First-principles data

Crystal & Space group & Case & Method & Typical distance from Ir to the nearest Ir [Å] & Typical distance from Ir to the nearest Ta [Å] & Typical distance from Ta to the nearest Ta [Å] \\
\hline
Ta & Im-3m & randomly placed Ir atoms on Ta sites, 3.0 per 100 lattice sites & PBEsol & 4.71 & 2.77 & 2.81 \\